First-principles data

crystal, space group, functional, E_form [eV per atom], observed
NaNbO₃, No. 99, HSE06 hybrid DFT, -2.6, NaNbO3 (Pbcm): formation enthalpy -2.7277 eV/atom (298 K)